Computed values

CaPdSn [F-43m] was studied in r2SCAN, where its formation energy equals -0.66 eV/atom.
NbMoN [P4/nmm] was studied in optB86b-vdW, where its formation energy equals -0.92 eV/atom.
BaBiBr [I4/mmm] was studied in r2SCAN+rVV10, where its formation energy equals -1.71 eV/atom.
Within r2SCAN, Ni3Si7P10 [P1] (no spin) is found to have a formation energy of -0.30 eV/atom.
Within r2SCAN, Ac2RhTl4In4 [P4/mmm] is found to have a formation energy of -0.44 eV/atom.
Within PBEsol, Mg2IrH3 [Fmmm] is found to have a formation energy of -0.42 eV/atom.
SrAlSnH [P3m1] was studied in r2SCAN+rVV10, where its formation energy equals -0.56 eV/atom.
HfTcH [P4/mmm] was studied in PBEsol, where its formation energy equals -0.38 eV/atom.
RhPtP [F-43m] was studied in PBEsol, where its formation energy equals -0.59 eV/atom.
Within PBEsol, RbNaMgTiO4 [I-4] is found to have a formation energy of -2.47 eV/atom.
KHgAs [P6_3/mmc] was studied in r2SCAN+rVV10, where its formation energy equals -0.45 eV/atom.
Within HSE06, LiNbO3-type ZnGeO3 is found to have a formation energy of -1.57 eV/atom.
chalcopyrite-type ZnGeP2 was studied in HSE06, where its formation energy equals -0.28 eV/atom. As measured, it has a formation enthalpy of -96.7 kJ/mol.
Zr2GaSb3 [P-4m2] was studied in r2SCAN, where its formation energy equals -0.66 eV/atom.
Mg2Au2Sn [P-3m1] was studied in r2SCAN, where its formation energy equals -0.44 eV/atom.
Cs4MoO5 [I4] was studied in r2SCAN, where its formation energy equals -1.97 eV/atom.